First-principles data

BaLaRh (R-3m, rhombohedral); r²SCAN+rVV10; average partial charge on barium by Bader partitioning: 0.73 e; average partial charge on lanthanum by Bader partitioning: 0.97 e; average partial charge on rhodium by Bader partitioning: -1.70 e
BaHfGeO5 (C2/c, monoclinic); r2SCAN; average partial charge on barium by Bader partitioning: 1.62 e; average partial charge on hafnium by Bader partitioning: 2.74 e; average partial charge on germanium by Bader partitioning: 2.45 e; average partial charge on oxygen by Bader partitioning: -1.36 e